First-principles data

At the r2SCAN level, orthorhombic Ca₂Pt₃Ge₅ [Cmc2₁] shows an average net Bader charge per Ca atom of 1.38 e, an average net Bader charge per Pt atom of -1.19 e and an average net Bader charge per Ge atom of 0.16 e. According to r²SCAN+U, triclinic MgNi₂AsO₆ [P1] has an average net Bader charge per Mg atom of 1.77 e, an average net Bader charge per Ni atom of 1.40 e, an average net Bader charge per As atom of 2.85 e and an average net Bader charge per O atom of -1.24 e.